[LAK on r2SCAN geometries] amorphous Ga-Zn oxide (Ga:Zn = 1:2), O atom (bonded to 4 Zn at 1.90 to 2.01 Å), defect-free, quenched sample 5 (remark: such values missed their lab check; a learned potential made the glass): NQCC C_Q for ¹⁷O = -1.13 MHz
[RPBE//r2SCAN+rVV10] fluorinated rutile TiO2(110), with 5.2 terminal F and 5.2 bridging F per nm², etch step *TiF + *O + HF(g) + H2O(g) → *TiF-F + *O-H + H2O(g) (HF splitting its H-F bond over TiF and O, with H2O as the proton's relay), 1.15 nm² cell (remark: not checked against measurements; sensitive to the slab's thickness; the product is barely a minimum; the surface is metastable, as it has a lower form): energy of reaction from the isolated reactants to the adsorbed products, without desorption = 0.80 eV
[LDA on r2SCAN+rVV10 geometries] orthorhombic (Pca2_1) ZrO2(111) ferroelectric capacitor with Ru(0001) electrodes at zero bias, 6 cation planes thick, hcp Ru strained to fit the film, abrupt single-domain model, polarization counted from cubic fluorite, with 1/2 O removed and 1/2 F added for each outermost cation at its top interface (remark: not checked against measurements; such voltages were far off in lab checks, mostly with the wrong sign): built-in potential at zero displacement field (top minus bottom electron barrier) = -0.13 V
[DFT-r2SCAN] cubic purple gold (Fm-3m, #225), self-supporting film (orientation (110), thickness 1.7 nm), 8-atomic-layer film with current flowing along [001] at 300 K (remark: not checked against measurements): Sharvin conductance per unit width with EF shifted by -0.2 eV = 13.8 G₀/nm, Sharvin conductance per unit width with EF shifted by -0.1 eV = 13.9 G₀/nm, Sharvin conductance per unit width with EF shifted by +0.1 eV = 13.7 G₀/nm, Sharvin conductance per unit width with EF shifted by +0.2 eV = 12.9 G₀/nm
[DFT-PBEsol] polar orthorhombic (Pca21) ZrO2 with Zn on 3.12% of the cation sites and compensating vacancies on 1.56% of the O sites, (111) film at -2% biaxial strain, one quasi-random Zr31ZnO63 cell, uniform polarization reversal through the tetragonal structure (remark: not checked against measurements): ferroelectric switching barrier = 25.6 meV per formula unit, energy of the switched state relative to the initial state, with the dopant sites unchanged = 8.9 meV per formula unit, spontaneous polarization Ps (half the switched charge along c) = 52.7 μC/cm²
[DFT-r2SCAN] HZO (Pc, #7), N_O–Ti_Hf center, polar orthorhombic phase, Hf and Zr in alternate (001) planes, charge -1, on the O site with 2 Hf at 2.12 to 2.24 Å and 2 Zr at 2.15 to 2.26 Å, atom: Ti with 1 N at 1.90 Å and 6 O at 1.95 to 2.36 Å, part of the defect: ground-state q_Bader(Ti) = 2.25 e
[r2SCAN on HSE06 geometries] bixbyite In2O3 (Ia-3), Mg on In's site next to interstitial F, charge -1, spin 1/2, on the In site with 6 O at a mean 2.18 Å, about C1 symmetry, nucleus: Mg with 6 O at 2.01 to 2.20 Å, part of the defect, 2.01 Å from the atom with the most spin (remark: a lower, rearranged state exists; the isotropic part lacks core polarization): ²⁵Mg isotropic hyperfine coupling constant = 3.27 MHz, axial component b of the ²⁵Mg hyperfine tensor (A∥ = A_iso + 2b) = -0.31 MHz
[r2SCAN+rVV10//rev-vdW-DF2] SiH2I adsorbed on Si-terminated PtSi(011) (axes b < a < c) precovered with 3.8 CH3 per nm², simulation cell of 1.58 nm² in the surface plane (remark: the same calculation in rev-vdW-DF2 missed its lab check on clean surfaces): E_form (ref. SiH4(g), HI(g), H2(g)) = -1.96 eV, ΔE_ads relative to the clean surface (positive = weaker adsorption) = 0.03 eV
[PBEsol ΔSCF on r2SCAN geometries] monoclinic hafnia, C_O–Nb_Hf center, charge -1, on the O site with 4 Hf at 2.14 to 2.25 Å, atom: Hf with 6 O at 2.05 to 2.27 Å and 1 C at 2.20 Å, 2.2 Å from the defect (remark: such values missed their lab check, which had only other elements; the frozen core may make Hf's shifts 10 to 20% too large): Hf 4f core-level shift relative to the perfect crystal = -0.80 eV
[PBEsol ΔSCF on HSE06 geometries] amorphous SiO2 on amorphous InGaZnO4 (model 2), Ga atom (bonded to 3 O at 1.78 to 1.83 Å and 1 Cl at 2.26 Å; bonded to the added Cl; 6.3 Å into the amorphous InGaZnO4 from the interface) at an O vacancy with added Cl (charge +1; 6.4 Å into the amorphous InGaZnO4 from the interface) in a stack (remark: atoms' shifts narrowly missed their lab check; one small model of the interface; includes a wider rearrangement of the stack): Ga 2p core-level shift with respect to the mean binding energy in the interior of a-InGaZnO4 without the defect = 0.22 eV, initial-state term of the Ga 2p XPS chemical shift, measured from the mean peak position within the amorphous InGaZnO4 layer of the model without the defect = 0.43 eV, ΔBE(Ga 2p), final-state component, w.r.t. avg. BE inside defect-free a-InGaZnO4 = -0.21 eV
[DFT-PBEsol] Cl/Si(111) at 1 ML coverage (one Cl atop each surface Si), band of the Si-Cl stretch of Cl bonded to Si (one mode per cell), lateral cell size 1.2 nm²: average length of the stretching bonds = 2.065 Å
[HSE06 on r2SCAN geometries] a-InZnO (In:Zn = 1:3), O atom (bonded to 3 In and 1 Zn; 3.76 Å from the defect) at interstitial H (charge -1; as H on metal; nearest metals Zn at 1.7 Å, In at 1.9 Å, Zn at 2.2 Å, In at 2.5 Å and Zn at 2.9 Å) (remark: such values missed their lab check; a learned potential made the glass; usually not the lowest form at this charge): NQCC C_Q for ¹⁷O = 2.24 MHz
[ωB97M-V/C-PCM//B3LYP-D4 with no outer waters and a literature proton hydration energy] the aqueous equilibrium [Mg(C2H7O7P2)(H2O)4]⁺ ⇌ [Mg(C2H6O7P2)(H2O)4] + H⁺, ligand, in any protonation state: 1-hydroxyethane-1,1-diphosphonate (remark: the same calculation in ωB97M-V/SMD missed its lab check): ionisation constant pKa at 25 °C = -1.3
[DFT-HSE06] B4 zinc(II) oxide, Pd_Zn, charge -1, spin 1/2, about Cs symmetry, nucleus: Zn with 4 O at 1.95 to 1.98 Å, 2.96 Å from the atom with the most spin, mean of 2 alike (remark: the isotropic part lacks core polarization): ⁶⁷Zn HFC tensor eigenvalue of least magnitude = -5.25 MHz, middle ⁶⁷Zn A-tensor principal value (ordered by magnitude) = -5.71 MHz, ⁶⁷Zn HFC tensor eigenvalue of greatest magnitude = -7.25 MHz
[rev-vdW-DF2] bilayer of GaSe-type Ga2SSe (Se-Ga-Ga-S from the bottom) on SnS2 in AbC AccA stacking, stacking listed bottom to top, anions in uppercase, layers strained to a common in-plane lattice constant (remark: not checked against measurements; sensitive to the choice of valence shells): interlayer spacing d (between the facing atomic planes) = 3.078 Å
[DFT-r2SCAN] tetragonal tantalum trialuminide (I4/mmm, #139), D0₂₂, [100] uniaxial compression, all other stress components zero: transverse strain ε_[010] under an applied compressive strain of 11% = 5.5 %, transverse strain ε_[010] under an applied compressive strain of 11.6% = 6.0 %, transverse strain ε_[010] under an applied compressive strain of 12% = 6.5 %, transverse strain ε_[010] under an applied compressive strain of 12.5% = 7.0 %, transverse strain ε_[010] under an applied compressive strain of 13% = 7.6 %, transverse strain ε_[010] under an applied compressive strain of 14% = 9.4 %
[DFT-r2SCAN] a-InZnO (In:Zn = 1:1), In atom (bonded to 4 O; 3.73 Å from the defect) at interstitial H (charge -1; as H on metal; nearest metals In at 1.8 Å, In at 2.7 Å, Zn at 2.9 Å, In at 2.9 Å and Zn at 3.5 Å) (remark: not checked against measurements; a learned potential made the glass; the structure isn't a minimum in HSE06; usually not the lowest form at this charge; without the cell's charged background, about 0.2 eV higher per unit of positive charge; with the core hole its sign may differ): In 1s binding energy shift in the initial-state approximation, relative to the In mean in the pristine film = 0.02 eV, initial-state chemical shift of the In 1s XPS binding energy from the same atom's defect-free value = 0.02 eV
[DFT-HSE06] substitutional nitrogen (N_O) near the interface in an amorphous Al2O3-on-InGa3Zn2O8 stack, both layers amorphous, distance to interface 1 = 0.7 Å, in a-Al2O3, Al coordination number 3 (remark: one site in one model; this method missed its lab check): isotropic 14N hyperfine splitting constant of the atom bearing the most spin density, in the +4 charge state = 46.4 MHz
[r2SCAN with semicore states] a-GaZnO (Ga:Zn = 1:1), Zn atom (bonded to 4 O at 1.90 to 2.16 Å), pristine structure from quench run 3 (remark: such values missed their lab check; a learned potential made the glass): ⁶⁷Zn quadrupole coupling constant (C_Q) = -27.7 MHz
[HSE06 ΔSCF on r2SCAN+rVV10 geometries] α-cristobalite SiO2(101) slab terminated by 2.4 Me3SiO and 2.4 OH groups per nm² of surface, C atom (in a molecule with no bond to the surface; bonded to H and 2 N) of intact adsorbed imidazole, surface coverage 0.61 nm⁻² (remark: not checked against measurements; one of several forms of this termination): core-level C 1s binding-energy shift (relative to C bonded to H and 2 N in gaseous imidazole) = -0.78 eV
[r2SCAN ΔSCF on HSE06 geometries] SiO2 on Si(001) under 1.5% in-plane biaxial tension, Si atom (bonded to 4 Si at 2.36 to 2.63 Å; 2.1 Å from the defect's centre; 3.4 Å into the Si from the interface) at a Si vacancy (charge -1; spin moment 1 μB; 2.1 Å into the Si from the interface) in a stack (remark: atoms' shifts narrowly missed their lab check; one small model of the interface; the mean of any spin-split line; atoms move off their sites; the frozen core made Si's shifts 12% too large in test molecules): EB(Si 2p, with defect) − EB(Si 2p, same atom without defect) = -0.90 eV
[HSE06+D3(BJ)//r2SCAN+rVV10] a 6-atom Sb cluster on 4H-SiC(0001), with one H on each top Si atom, lowest form found, unreacted with the surface (remark: the same calculation in r2SCAN+rVV10 missed its lab check; rests on an intact structure that is metastable against reacting with the surface): energy gain per atom on clustering of isolated adatoms (positive if clustering is favorable) = 2.18 eV
[DFT-HSE06] O interstitial near the amorphous HfO2/amorphous In2O3 interface, site 0.0 Å deep on the a-HfO2 side of interface 1, coordination 1 Hf + 2 O for q = +2, 2 Hf + 1 In for q = -2 (remark: one site in one model; not converged with the cell's size; this method missed its lab check; includes rebonding): offset ΔQ of the potential energy minima in the configuration coordinate diagram, +2/+1 = 21.6 amu^½ Å
[binary-encounter-Bethe (BEB) theory on G0W0 levels//ωB97X-D3(BJ)] gaseous MgCp(NCO), name: (cyclopentadienyl)(isocyanato)magnesium (remark: this method missed its lab check): maximum total ionisation cross section by electron impact = 18.5 Å²
[ωB97X-D3(BJ)] gaseous MnCpCl: μ_tot = 3.22 D
[DFT-r2SCAN] germanium (Fd-3m, #227), ordered substitutional alloy with In occupying 1/16 of the Ge sites, Ge15In (F-43m), uncharged cell, stretched in the [111] direction with all other strains free to relax: ΔV/V0 at 15% tensile strain = 10.5 %, ΔV/V0 at 17.5% tensile strain = 12.3 %, ΔV/V0 at 20% tensile strain = 13.9 %
[CCSD(T)//PBE0-D3(BJ)] the gas-phase reaction Cu(triaz) → Cu + triaz, triaz: 1,3-diisopropyltriazenido (remark: not checked against measurements; the program warned about an electronic state): BDE_298 = 288.6 kJ/mol
[RPBE on rescaled r2SCAN geometries] tetragonal Al3 Os2 (I4/mmm, #139), self-supporting film (orientation (110), thickness 0.22 nm), 1-atomic-layer slab (remark: not checked against measurements): energy per atom relative to the bulk crystal at 0 K = 1.586 eV atom⁻¹, surface excess energy based on nominal area at 0 K = 1.99 J m-2
[HSE06-D3(BJ) on r2SCAN+rVV10 geometries] parallel AbC BccB stacking of a GaSe-prototype AlS layer on a HfS2 layer, stacking listed bottom to top, anions in uppercase, layers strained to a common in-plane lattice constant (remark: not checked against measurements; sensitive to the layer spacing, which this method didn't relax): energy relative to AbC AbbA stacking = 17.16 meV per unit cell
[DD-r2SCAN + one-dimensional multiphonon theory with HSE06 coupling] orthorhombic disilicon dinitride oxide (Cmc2_1, #36), Ti_Si, spin magnetic moments of 1 and 2 μB in charge states -1 and -2, respectively (remark: one charge is never the lowest (negative U); depends on where the coupling is taken; such values missed their lab check badly, and real capture can be far faster): direct nonradiative multiphonon electron capture cross section at T = 300 K, initial charge state -1 = 2.6e-22 cm²
[DFT (LDA)] bilayer of GaSe-type Ga2SSe (S-Ga-Ga-Se from the bottom) on GaS sliding from AbbA BccB to AbbA CaaC stacking, stacking listed bottom to top, anions in uppercase, layers strained to a common in-plane lattice constant (remark: not checked against measurements; the LDA lacks long-range dispersion): interlayer binding energy (in AbbA BccB stacking) = 8.60 meV/Å²
[DFT-r2SCAN] a-InGaZnO (In:Ga:Zn = 3:1:2), In atom (bonded to 6 O; 2.75 Å from the defect) at an O vacancy holding two H (charge +2; as one H on metal and a hydroxyl; the missing O was bonded to 1 In and 2 Zn; nearest metals Zn at 1.9 Å, Zn at 2.0 Å, In at 2.1 Å, In at 3.3 Å and Ga at 3.4 Å) (remark: such values missed their lab check, which had only other elements; a learned potential made the glass): C_Q (e²qQ/h) of ¹¹⁵In = 370 MHz, EFG asymmetry parameter η = 0.39